Simulation summary

[HSE06-D3(BJ)//r²SCAN+rVV10] Si(100)-(2×1):H (one H per dimer atom), reaction Si-H* + SiH3Me → Si-SiH2Me* + H2 (ligand exchange on a hydrogen-ended surface), 1.18 nm² surface cell (remark: not checked against measurements): E(pre-reaction complex) − E(surface) − E(gas-phase reactant) = -0.33 eV, reaction energy after byproduct desorption, relative to the separated reactants = -0.31 eV